## tungsten mononitride (P6₃mc, hexagonal), substitutional boron impurity at the nitrogen site (B_N), 1 in every 18 substituted
DFT (PBEsol) results
substitution energy: 1.44 eV